Calculated properties

Calculations on Nb₃Se₄ (P6₃/m) with DFT-r2SCAN yield an avg. Bader vol. (Nb) of 14.4 Å^3 and an avg. Bader vol. (Se) of 25.9 Å^3. Calculations on Sc5SeS4 (Immm) with DFT-r2SCAN yield a 3d orbital population per Sc atom (occupied states) of 2.0, a centroid of the occupied Sc 3d PDOS (EF = 0) of -3.57 eV, a 4p orbital population per Se atom (occupied states) of 4.7, a centroid of the occupied Se 4p PDOS (EF = 0) of -5.34 eV, a 3p orbital population per S atom (occupied states) of 4.8 and a centroid of the occupied S 3p PDOS (EF = 0) of -5.69 eV. With DFT-r2SCAN, we obtain for Sb₃O₇ (Imma) an ωp of 1.85 eV, a root mean square (RMS) electron velocity on the Fermi surface of 5.69 ×10⁵ m/s, a resistivity–mean free path product (ρλ) of 84.9 ×10⁻¹⁶ Ω m², a smallest principal plasma frequency of 0.12 eV, a maximum Drude plasma frequency of 3.13 eV and a resistivity–mean free path product along the best axis of 30.2 ×10⁻¹⁶ Ω m². Calculations on TlCu6O8I (Fm-3m) with DFT-r2SCAN yield a bare intraband plasma frequency ħω_p of 1.65 eV, a solar absorptivity of the opaque material of 70 %, a visible light transmission (VLT) through a 10 nm film of 47 % and an absorptive part ε2 of the interband dielectric function averaged from 800 to 2500 nm of 6.9. Calculations on PtLa₂Ca (Cmcm) with DFT-r2SCAN yield a minimum La–Pt interatomic distance of 3.00 Å and a minimum Ca–Pt interatomic distance of 3.24 Å. Calculations on ScZn₂AsO₆ (C2/c) with DFT-r2SCAN yield an atomic volume of 11.0 A^3/atom. With r2SCAN+U, we obtain for CoCdF₆ (R3̄) a 4d orbital population per Cd atom (occupied states) of 9.9, a VBM-referenced center of mass of the occupied Cd 4d partial DOS of -4.82 eV, a 3d orbital population per Co atom (occupied states) of 6.7, a VBM-referenced center of mass of the occupied Co 3d partial DOS of -3.46 eV, a 2p orbital population per F atom (occupied states) of 5.6 and a VBM-referenced center of mass of the occupied F 2p partial DOS of -2.14 eV. Calculations on Ti2MnPdSb2 (R3m) with DFT-r2SCAN yield a 3d orbital population per Ti atom (occupied states) of 2.9, a centroid of the occupied Ti 3d PDOS (EF = 0) of -1.68 eV, a 3d orbital population per Mn atom (occupied states) of 5.9, a centroid of the occupied Mn 3d PDOS (EF = 0) of -2.02 eV, a 4d orbital population per Pd atom (occupied states) of 9.3 and a centroid of the occupied Pd 4d PDOS (EF = 0) of -4.38 eV. Calculations on PtAg₆F₁₂ (R3̄) with DFT-HSE06 yield a calculated band gap in one spin channel of 3.56 eV. With DFT-r2SCAN, we obtain for CaMg3 (Fm-3m) an ωp of 5.10 eV, a root mean square (RMS) electron velocity on the Fermi surface of 7.51 ×10⁵ m/s and a resistivity–mean free path product (ρλ) of 15.1 ×10⁻¹⁶ Ω m². With DFT-r2SCAN, we obtain for Ag₂Pt₂B (P4/mbm) an optical reflectivity R at 450 nm of 50 %, an optical reflectivity R at 550 nm of 43 %, an optical reflectivity R at 633 nm of 41 % and an optical reflectivity R at 650 nm of 40 %. With DFT-r2SCAN, we obtain for Ag5Au5Sn2 (C2/m) a ρλ figure of merit along the worst transport axis of 14.2 ×10⁻¹⁶ Ω m².